Calculated properties

Zn$_4$Pt$_2$InAl [P-6m2]
functional: GGA-PBEsol
second-order elastic constant C$_{33}$: 173.2 GPa
second-order elastic constant C$_{44}$: 22.46 GPa
ν$_{VRH}$: 0.391
longitudinal wave speed c$_L$ in a polycrystal: 4.040 km s⁻¹
transverse sound velocity v$_t$ of the polycrystalline aggregate: 1.707 km s⁻¹
Debye temperature from elastic constants: 226.6 K

Cd$_2$HgZnTe$_4$ [R3m]
functional: GGA-PBEsol
second-order elastic constant C$_{33}$: 75.15 GPa
second-order elastic constant C$_{44}$: 13.73 GPa
ν$_{VRH}$: 0.338
longitudinal wave speed c$_L$ in a polycrystal: 3.167 km s⁻¹
transverse sound velocity v$_t$ of the polycrystalline aggregate: 1.568 km s⁻¹
Debye temperature from elastic constants: 164.0 K

Sc$_4$SnN$_2$S [P-6m2]
functional: GGA-PBEsol
second-order elastic constant C$_{33}$: 258.2 GPa
second-order elastic constant C$_{44}$: 91.06 GPa
ν$_{VRH}$: 0.214
longitudinal wave speed c$_L$ in a polycrystal: 7.217 km s⁻¹
transverse sound velocity v$_t$ of the polycrystalline aggregate: 4.353 km s⁻¹
Debye temperature from elastic constants: 577.9 K

PtPbAsO$_6$ [P312]
functional: HSE03
second-order elastic constant C$_{33}$: 132.9 GPa
second-order elastic constant C$_{44}$: 57.28 GPa
ν$_{VRH}$: 0.285
longitudinal wave speed c$_L$ in a polycrystal: 5.036 km s⁻¹
transverse sound velocity v$_t$ of the polycrystalline aggregate: 2.760 km s⁻¹
Debye temperature from elastic constants: 396.6 K